First-principles data

We ran PBE on Sn$_{2}$Si$_{2}$Ge$_{3}$C in No. 8 and found that its volume is 22.1 Å³/atom.